Computed values

compound, symmetry, functional, remark, result
cubic HgSr, #221, DFT-PBE, -, mass per unit volume 7.39 g/cc; decomposition energy ΔEd (compound minus competing phases) -71 meV per atom; energy of cohesion 1.44 eV atom⁻¹; total DOS at the Fermi energy 0.67 per eV per atom
monoclinic CrO4Tc, #14, r2SCAN+U, -, volume 10.4 A^3/atom
AlOCl, I4/m, DFT-HSE06, -, calculated E_gap 5.96 eV
double perovskite MnNiO6Sc2, -, r2SCAN+U, the magnetic order is undecided, "maximum atomic magnetic moment μ_max 2.65 μ_B; spontaneous magnetization 0.59 T; lowest energy among non-FM spin configurations, referenced to FM 0.0 meV per magnetic atom"
rhombohedral Co2Cr3MoS8, #166, DFT-r2SCAN, -, formation energy -0.85 eV atom⁻¹
BaTh2FeAs6, P21/m, DFT-r2SCAN, -, mass per unit volume 7.48 g/cc; decomposition energy ΔEd (compound minus competing phases) 30 meV per atom; energy of cohesion 4.61 eV atom⁻¹; total DOS at the Fermi energy 0.21 per eV per atom
tetragonal As2CsGa3Se2, #119, r2SCAN+rVV10, -, volume 25.9 A^3/atom
Lu3GaN, Pm-3m, DFT-PBE, -, total magnetic moment per atom 0.00 μB per atom
hexagonal Be2Cu3Zr, #191, DFT-r2SCAN, -, volume 12.3 A^3/atom
rhombohedral Lu3O6Rh, #148, G0W0 with the Bethe-Salpeter equation (from r2SCAN), -, calculated Eg^opt (G0W0+BSE) 2.17 eV; lowest direct exciton energy (G0W0+BSE) 2.17 eV; calculated exciton binding energy included in the optical gap 1.83 eV
cubic CsF6InZn2, #225, DFT-HSE06, -, calculated E_gap 4.46 eV
MoNiSi, Imma, DFT-r2SCAN, -, volume 12.2 A^3/atom